{"compound": "cubic perovskite rubidium manganese fluoride", "space_group": "Pm-3m", "system": "ε_[110] = +3%, uniaxial", "method": "CHGNet 0.3.0 (machine-learned potential)", "total energy per atom referenced to zero strain [meV/atom]": 2.568, "uniaxial stress (+ tensile, − compressive) [GPa]": 1.690}
{"compound": "CaH2O2", "system": "nanosheet, +3% equibiaxial in-plane strain", "method": "MACE-MPA-0 (machine-learned potential)", "total energy per atom referenced to zero strain [meV/atom]": 7.099, "avg. in-plane σ_2D (tension > 0) [N/m]": 1.595}
{"compound": "PrNi2B2C", "space_group": "I4/mmm", "system": "biaxially strained by -1.2% in the (110) plane", "method": "SevenNet-0 (machine-learned potential)", "total energy per atom referenced to zero strain [meV/atom]": 3.137, "average in-plane normal stress (+ tensile, − compressive) [GPa]": -3.619}
{"compound": "CSi3", "space_group": "R3m", "system": "biaxially strained by +1.2% in the (0001) plane", "method": "MEAM (force field)", "total energy per atom referenced to zero strain [meV/atom]": 3.272, "average in-plane normal stress (+ tensile, − compressive) [GPa]": 2.815}
{"compound": "Cs4MgAs2Cl12", "space_group": "R-3m", "system": "biaxially strained by +0.5% in the (10-10) plane", "method": "DFT (PBEsol)", "total energy per atom referenced to zero strain [meV/atom]": 0.065, "average in-plane normal stress (+ tensile, − compressive) [GPa]": 0.162}
{"compound": "MgAl2SnO6", "space_group": "P-3m1", "system": "biaxially strained by -3% in the (0001) plane", "method": "PBE+D3(BJ)", "total energy per atom referenced to zero strain [meV/atom]": 23.26, "average in-plane normal stress (+ tensile, − compressive) [GPa]": -11.34}
{"compound": "MgZn5O6", "space_group": "C222", "system": "ε_[001] = +1.5%, uniaxial", "method": "rigid-ion Morse (force field)", "total energy per atom referenced to zero strain [meV/atom]": 0.377, "uniaxial stress (+ tensile, − compressive) [GPa]": 0.706}
{"compound": "Ge5SiN8", "space_group": "R-3m", "system": "(10-10) biaxial strain, ε_∥ = +2%, ε_⊥ = 0", "method": "MACE-MPA-0 (machine-learned potential)", "total energy per atom referenced to zero strain [meV/atom]": 12.56, "average in-plane normal stress (+ tensile, − compressive) [GPa]": 9.693}
{"compound": "PbCdS2O6", "space_group": "Pm", "system": "ε_[001] = +2%, uniaxial", "method": "DFT-LDA", "total energy per atom referenced to zero strain [meV/atom]": 0.842, "uniaxial stress (+ tensile, − compressive) [GPa]": 1.040}
{"compound": "Hg5Se2Te3", "space_group": "C2", "system": "biaxially strained by +3% in the (001) plane", "method": "DFT (PBE)", "total energy per atom referenced to zero strain [meV/atom]": 8.499, "average in-plane normal stress (+ tensile, − compressive) [GPa]": 1.328}
{"compound": "Pt2Ni2SiGe3", "space_group": "Pm", "system": "biaxially strained by -2% in the (001) plane", "method": "MACE-MPA-0 (machine-learned potential)", "total energy per atom referenced to zero strain [meV/atom]": 7.524, "average in-plane normal stress (+ tensile, − compressive) [GPa]": -4.072}
{"compound": "La2PbS4", "space_group": "I-42d", "system": "biaxially strained by -2.4% in the (110) plane", "method": "PET-OMAD-S (machine-learned potential)", "total energy per atom referenced to zero strain [meV/atom]": 8.024, "average in-plane normal stress (+ tensile, − compressive) [GPa]": -2.244}
{"compound": "Pt3Ta2Se8", "space_group": "Pbam", "system": "biaxially strained by -1% in the (001) plane", "method": "DFT (PBEsol)", "total energy per atom referenced to zero strain [meV/atom]": 1.086, "average in-plane normal stress (+ tensile, − compressive) [GPa]": -0.617}
{"compound": "rock-salt AgCl", "space_group": "Fm-3m", "system": "+1.6% biaxial strain in the (111) plane", "method": "DFT (PBE)", "total energy per atom referenced to zero strain [meV/atom]": 0.992, "average in-plane normal stress (+ tensile, − compressive) [GPa]": 0.495}
{"compound": "Sn2Ge5Si", "space_group": "P3m1", "system": "+3.6% shear, axes [0001] and [11-20]", "method": "GFN1-xTB (tight binding)", "total energy per atom referenced to zero strain [meV/atom]": 2.215, "shear stress [GPa]": 0.759}
{"compound": "t-hafnia", "system": "(001) biaxial strain, ε_∥ = +1.5%, ε_⊥ = 0", "method": "PET-OMAD-S (machine-learned potential)", "total energy per atom referenced to zero strain [meV/atom]": 8.752, "average in-plane normal stress (+ tensile, − compressive) [GPa]": 8.432}